At the DFT (r2SCAN) level, Ga2Ag5La in Immm shows a states at the Fermi level of 0.39 per eV per atom.
At the DFT (r2SCAN) level, Ag4ZrHf in P4/mmm shows a states at the Fermi level of 0.31 per eV per atom.